Simulation summary

According to r2SCAN+SOC, Mg substituting for In (site 1 of 5) in Ba2AgIn7 (space group C222) (1 in 21) (remark: doubtful: it includes the strain energy of another functional's geometry) has a substitutional energy of 0.23 eV.
According to HSE06 hybrid DFT, Mn substituting for Cd in CdSiP2 (space group I-42d) (1 in 10) has a substitutional energy of -0.49 eV.
At the HSE06 hybrid DFT level, a cadmium atom occupying a thallium lattice site (Cd<sub>Tl</sub>) in TlRbI<sub>2</sub> (space group R3m) (1/7 substitution) shows a substitutional energy of 1.46 eV.
At the r2SCAN meta-GGA level, a scandium atom occupying a calcium lattice site (Sc<sub>Ca</sub>) in Ir<sub>2</sub>NbTiCa (space group I-4m2) (1/5 substitution) shows a substitutional energy of 0.02 eV.
According to PET-OMat-S (machine-learned potential), a potassium atom occupying a strontium lattice site (K<sub>Sr</sub>) in SrB<sub>6</sub> (strontium hexaboride) (space group Pm-3m) (1/8 substitution) has a substitutional energy of 2.49 eV.
At the WC level, a phosphorus atom occupying a nitrogen lattice site (P<sub>N</sub>) in Sn<sub>2</sub>La<sub>6</sub>NO (space group Fm-3m) (1/4 substitution) (remark: doubtful: it includes the strain energy of another functional's geometry) shows a substitutional energy of 2.30 eV.
According to r2SCAN+D3(BJ), a ruthenium atom occupying a rhodium lattice site (Ru<sub>Rh</sub>) (site 1 of 4) in ZnRh<sub>9</sub>Mg<sub>2</sub> (space group P4/mmm) (1/36 substitution) has a substitutional energy of 0.55 eV.
According to r2SCAN meta-GGA, a tungsten atom occupying a rhodium lattice site (W<sub>Rh</sub>) (12-fold site) in Al<sub>5</sub>Rh<sub>2</sub> (space group P6<sub>3</sub>/mmc) (1/8 substitution) has a substitutional energy of 3.28 eV.
At the r2SCAN+rVV10 level, a nitrogen atom occupying a phosphorus lattice site (N<sub>P</sub>) in TaP (tantalum phosphide) (space group I4<sub>1</sub>md) (1/18 substitution) shows a substitutional energy of 1.11 eV.
At the r2SCAN meta-GGA level, Ru substituting for Co in Co2FeSi (space group Fm-3m) (1 in 16) shows a substitutional energy of 0.13 eV.
According to HSE06 hybrid DFT, a copper atom occupying a gold lattice site (Cu<sub>Au</sub>) (next to 6 Al) in Al<sub>5</sub>Au<sub>5</sub>Sr<sub>2</sub> (space group Pmmm) (1/10 substitution) has a substitutional energy of 0.65 eV.
According to r2SCAN+SOC, a scandium atom occupying a niobium lattice site (Sc<sub>Nb</sub>) (5-fold site) in Nb<sub>5</sub>Ba<sub>2</sub>O<sub>9</sub> (space group P4/mmm) (1/10 substitution) (remark: doubtful: it includes the strain energy of another functional's geometry) has a substitutional energy of -2.08 eV.